compound  system  method  remark  reaction energy to the adsorbed products, relative to the separated reactants [eV]
clean ruthenium (0001) surface  reaction [C2H3O2]* + Ru(acac)2(CO)2 → [C2H3O2]Ru(acac)2(CO)* + CO (Ru(acac)2(CO)2 = bis(acetylacetonato)dicarbonylruthenium) at a full inhibitor layer of acetic acid (bound by AcOH → C2H3O2* + ½ H2; 7.6 per nm²), less one molecule per cell,, 1.57 nm² cell  r2SCAN+rVV10  not checked against measurements  1.14